DFT results

According to HSE06 hybrid DFT, CsOsF6 [No. 166] (+1% uniaxial strain parallel to [1-100]) (remark: doubtful: two programs disagree under PBEsol) has a harmonic mean of the directional hole effective masses of 8.585 m0.

At the r2SCAN meta-GGA level, Sr2Ta2O7 [No. 36] (+0.75% uniaxial strain parallel to [010]) (remark: doubtful) shows a harmonic mean of the directional hole effective masses of 1.907 m0.

At the optB88-vdW level, GeSSe [No. 46] shows a harmonic mean of the directional hole effective masses of 1.673 m0.

According to r2SCAN meta-GGA, NaAlS2 [No. 164] (remark: doubtful) has a harmonic mean of the directional hole effective masses of 0.816 m0.